Simulation summary

RPBE//r2SCAN+rVV10 run on amorphous SiO2 surface bearing 1.4 free OH groups per square nanometer, etch step (*O)SiF3 + H2O(g) → *OH + SiF3(OH)(g) (H2O breaking the last Si-O back bond; once the site has reacted with 2 HF), four-coordinate Si site, Si-F = 1.56/1.57/1.58 Å and Si-O = 1.59 Å in the initial state, 1.59 Å bond dissociates, 1.45 nm² periodic cell (remark: r2SCAN+rVV10 missed its lab check on barriers; a higher saddle may lie on the way; one patch of a glass that a learned potential made; one site of one small amorphous model; the surface is metastable, as it has a lower form) finished: intrinsic activation barrier (referenced to the adsorbed reactants) = 1.23 eV, barrier height relative to the separated reactants = 1.10 eV, energy barrier for the back reaction from the adsorbed product complex = 0.89 eV